compound  case  functional  remark  harmonic vibrational frequency (intensity-weighted average) [cm⁻¹]
hydroxylated (101) face of α-cristobalite SiO2 with 4.9 OH nm⁻² present as single silanols  band of the bend of OH bonded to Si (mixed with the Si-O stretch of OH bonded to Si; motion of the slab's own bonds; 2 modes per cell) at the reacting site before the step O-H* + SiMe2(NMe2)2 → O-SiMe2(NMe2)* + HNMe2, simulation cell of 1.6 nm²  rev-vdW-DF2  such values missed their lab check in r2SCAN+rVV10  976